First-principles data

When Ru(Me-amd)2(CO)2 adsorbed on Ru(0001) precovered with 5.0 O per nm² (1.59 nm² cell, Me-amd: N,N'-dimethylacetamidinate) is calculated with rev-vdW-DF2 (remark: this method missed its lab check on clean surfaces), the ΔE_ads (negative for stable adsorption) is -3.83 eV and the coverage-induced change in adsorption energy from the clean surface (positive if weaker) is 0.89 eV.